Simulation summary

## MnCoGe [P3m1]
r2SCAN results
remark: without LO-TO splitting
ω_max(Γ): 284 cm^-1